compound; symmetry; case; method; remark; result
CaLa2Pd2; No. 127; -; PET-OMAD-S (machine-learned potential); -; "stiffness matrix element C44 23.67 GPa; Poisson's ratio (Hill) 0.362; aggregate compressional wave velocity VP 3.404 km/s; transverse elastic wave velocity in the polycrystal 1.582 km/s; θD from the mean sound velocity 178.7 K"
Sn3Ge13; No. 8; thallium substituting for tin (TlSn) (site 3 of 3), 1 in every 6 substituted; HSE06 hybrid DFT; doubtful: it includes the strain energy of another functional's geometry; substitution energy 1.12 eV
Y2Pd3ZnSi4; No. 115; nickel substituting for palladium (NiPd) (5-fold site), 1 in every 12 substituted; r2SCAN meta-GGA; -; "unit-cell edge length a 4.072 angstrom; lattice parameter c 10.18 angstrom; average nearest-neighbor distance at the 5-coordinate dopant site 2.273 angstrom; change in average atomic volume -0.994 %"
Ag3Al5; Cm; (010) surface, 5.8 Å film; r2SCAN meta-GGA; -; work function Φ 4.25 eV
In5Al3Sb8; Amm2; As substituting for Sb (site 4 of 6), 1 in 16; r2SCAN meta-GGA; -; "unit-cell edge length a 4.515 angstrom; length of lattice vector b 9.020 angstrom; lattice parameter c 25.51 angstrom; average nearest-neighbor distance at the 4-coordinate dopant site 2.606 angstrom; change in average atomic volume -1.355 %"
In2GaAl4P7; No. 8; neutral missing aluminum atom (VAl) (site 4 of 4), 28-site supercell; TASK; doubtful: a missing or small moment may come from starting with too little spin, or none; "calculated widest band gap in the vicinity of the Fermi level 2.151 eV; calculated electronic gap between occupied and empty levels 0.000 eV"
Cd3SSeTe; No. 9; -; Stillinger-Weber (force field); -; "G_VRH 28.69 GPa; VRH Young's modulus 72.52 GPa; Poisson's ratio (Hill) 0.264; aggregate compressional wave velocity VP 4.008 km/s; transverse elastic wave velocity in the polycrystal 2.270 km/s; θD from the mean sound velocity 245.7 K"
IrZnGa4; No. 140; neutral missing iridium atom (VIr), 24-site supercell, all Δμ = 0 relative to the elemental phases; TM; doubtful: it includes the strain energy of another functional's geometry; defect formation enthalpy ΔHf 2.20 eV